Simulation summary

When the surface reaction HCOOH* → COOH* + H* over Ir(111) in the presence of 1.9 adsorbed acac groups per nm² (1.61 nm² cell, acac: acetylacetonate) is calculated with optB88-vdW//rev-vdW-DF2 (remark: the same calculation in rev-vdW-DF2 missed its lab check on clean surfaces' barriers), the barrier height from the adsorbed reactant to the transition state is 0.56 eV and the reverse barrier height, E$_b$,rev, from products at infinite separation on the surface is 1.34 eV.